Simulation summary

With vdW-DF2, we obtain for ZrCl4 on clean TiN(100) (molecular adsorption, coverage 0.86 nm⁻²) a shortest bond from adsorbate Zr to surface N of 2.08 Å.